Computed values

C15 W2Hf was studied in anisotropic Eliashberg theory in PBEsol, with spin-orbit coupling, where its superconducting temperature by anisotropic Eliashberg theory, with spin-orbit coupling equals 0.0 K.
Within anisotropic Eliashberg theory in PBEsol, with spin-orbit coupling, Na4Sn (I4/m) is found to have a superconducting temperature by anisotropic Eliashberg theory, with spin-orbit coupling of 0.0 K.